Calculated properties

Si dangling bond back-bonded to three O atoms near the interface of SiO₂ on the polar (0001) and (000-1) faces of 4H-SiC, 4.6 Å into the amorphous SiO2 from interface 1, the Si face, (0001), of 4H-SiC against SiO2, total charge 0, reaction: Si-H + H2O → Si-OH + H2 / r²SCAN (remark: one path at one site in one model; only H's modes are counted; not checked against measurements) / ΔE_ZPE‡ (forward, H): -0.155 eV / ΔE_ZPE‡ (forward, D): -0.110 eV / ZPE(transition state) − ZPE(final state) for hydrogen: 0.056 eV / ΔZPE of the reverse barrier with deuterium: 0.040 eV / reaction ZPE change, products minus reactants, with ¹H: -0.211 eV / ZPE correction to ΔE_rxn with D in place of H: -0.149 eV
SiO2 on Si0.75Ge0.25(110) strained to Si, Si dangling bond (backed by three Si, a centre of the Pb family) near the interface, 0.9 Å into the Si0.75Ge0.25 from interface 1, total charge +1, reaction: Si-H + H in a bond of the channel → bare Si + H2 / r²SCAN (remark: one path at one site in one model; only H's modes are counted; the same calculation in HSE06 missed its lab check) / ΔE_ZPE‡ (forward, H): -0.073 eV / ΔE_ZPE‡ (forward, D): -0.052 eV / ZPE(transition state) − ZPE(final state) for hydrogen: -0.015 eV / ΔZPE of the reverse barrier with deuterium: -0.010 eV / reaction ZPE change, products minus reactants, with ¹H: -0.058 eV / ZPE correction to ΔE_rxn with D in place of H: -0.041 eV
ordinary In-O bond in the near-interface region of a-SiO₂ on a-InGaZnO₄, model 2, 0.4 Å into the amorphous SiO2 from interface 1, total charge 0, reaction: In-O + H2O → In-OH + H-O / r²SCAN (remark: one path at one site in one model; the bonds that change differ from those named; an end point may not be fully relaxed; the path dips below its end; the start differs between HSE06 and r2SCAN; only H's modes are counted, with one too many at the saddle; not checked against measurements) / ΔE_ZPE‡ (forward, H): -0.024 eV / ΔE_ZPE‡ (forward, D): -0.017 eV / ZPE(transition state) − ZPE(final state) for hydrogen: -0.022 eV / ΔZPE of the reverse barrier with deuterium: -0.016 eV / reaction ZPE change, products minus reactants, with ¹H: -0.002 eV / ZPE correction to ΔE_rxn with D in place of H: -0.001 eV
near-interface N dangling bond with mixed back bonds (two Si, one Ga) for Si₃N₄ on polar-oriented GaN, 1.5 Å into the amorphous Si3N4 from interface 1, the Ga face, (0001), of GaN against Si3N4, total charge 0, reaction: N• + H2 → N-H + H / r²SCAN (remark: one path at one site in one model; the released atom ends up bonded, not free; only H's modes are counted; not checked against measurements) / ΔE_ZPE‡ (forward, H): -0.131 eV / ΔE_ZPE‡ (forward, D): -0.093 eV / ZPE(transition state) − ZPE(final state) for hydrogen: -0.210 eV / ΔZPE of the reverse barrier with deuterium: -0.149 eV / reaction ZPE change, products minus reactants, with ¹H: 0.079 eV / ZPE correction to ΔE_rxn with D in place of H: 0.056 eV
Si-centred dangling bond with O₂Si back-bonds near the interface of SiO₂ on Si(001), model #2, 0.9 Å into the amorphous SiO2 from interface 1, total charge -1, reaction: Si-H + H in a bond of the channel → bare Si + H2 / r²SCAN (remark: one path at one site in one model; the bonds that change differ from those named; an end point may not be fully relaxed; only H's modes are counted; the same calculation in HSE06 missed its lab check) / ΔE_ZPE‡ (forward, H): -0.107 eV / ΔE_ZPE‡ (forward, D): -0.076 eV / ZPE(transition state) − ZPE(final state) for hydrogen: -0.088 eV / ΔZPE of the reverse barrier with deuterium: -0.062 eV / reaction ZPE change, products minus reactants, with ¹H: -0.019 eV / ZPE correction to ΔE_rxn with D in place of H: -0.014 eV
an O vacancy near the interface of amorphous Al2O3 on amorphous In3GaZn2O8, 0.4 Å into the amorphous Al2O3 from interface 1, total charge 0, reaction: the O vacancy + H2 → 2 H on its cations / r²SCAN (remark: one path at one site in one model; may include a change elsewhere in the stack; only H's modes are counted; not checked against measurements) / ΔE_ZPE‡ (forward, H): -0.134 eV / ΔE_ZPE‡ (forward, D): -0.095 eV / ZPE(transition state) − ZPE(final state) for hydrogen: -0.120 eV / ΔZPE of the reverse barrier with deuterium: -0.085 eV / reaction ZPE change, products minus reactants, with ¹H: -0.014 eV / ZPE correction to ΔE_rxn with D in place of H: -0.010 eV
O vacancy near the interface of HfO₂/SiO₂ on Si(001), 0.1 Å into the amorphous HfO2 from interface 2, the first interface of SiO2 with HfO2, total charge 0, reaction: the O vacancy + H2 → 2 H on its cations / r²SCAN (remark: one path at one site in one model; only H's modes are counted; not checked against measurements) / ΔE_ZPE‡ (forward, H): -0.070 eV / ΔE_ZPE‡ (forward, D): -0.049 eV / ZPE(transition state) − ZPE(final state) for hydrogen: -0.071 eV / ΔZPE of the reverse barrier with deuterium: -0.050 eV / reaction ZPE change, products minus reactants, with ¹H: 0.001 eV / ZPE correction to ΔE_rxn with D in place of H: 0.001 eV
oxygen vacancy (V_O) close to the interface between amorphous HfO₂ and amorphous InGaZn₄O₇, 6.6 Å into the amorphous InGaZn4O7 from interface 2, total charge +2, reaction: H in the O vacancy + H on a nearby anion → the vacancy + H2 / r²SCAN (remark: one path at one site in one model; only H's modes are counted; not checked against measurements) / ΔE_ZPE‡ (forward, H): -0.104 eV / ΔE_ZPE‡ (forward, D): -0.073 eV / ZPE(transition state) − ZPE(final state) for hydrogen: 0.027 eV / ΔZPE of the reverse barrier with deuterium: 0.019 eV / reaction ZPE change, products minus reactants, with ¹H: -0.131 eV / ZPE correction to ΔE_rxn with D in place of H: -0.093 eV
normal O site near the interface of an amorphous Al₂O₃ film on amorphous InGa₃Zn₂O₈, 1.2 Å into the amorphous Al2O3 from interface 1, total charge +1, reaction: O-H → H on another O, sought towards the channel's middle / r²SCAN (remark: one path at one site in one model; the reactants have a lower arrangement; the products have a lower arrangement; only H's modes are counted, with one too many at the saddle; not checked against measurements) / ΔE_ZPE‡ (forward, H): -0.032 eV / ΔE_ZPE‡ (forward, D): -0.022 eV / ZPE(transition state) − ZPE(final state) for hydrogen: -0.037 eV / ΔZPE of the reverse barrier with deuterium: -0.026 eV / reaction ZPE change, products minus reactants, with ¹H: 0.006 eV / ZPE correction to ΔE_rxn with D in place of H: 0.004 eV